DFT results

Compound & Space group & Case & Theory & Electron affinity [eV] \\
\hline
ordered Ga$_{0.2}$Al$_{0.8}$As(100) surface & I$\bar{4}$ & 18.0 Å film & HSE & 4.15 \\
VCrCl6 & - & sheet & r²SCAN & 5.97 \\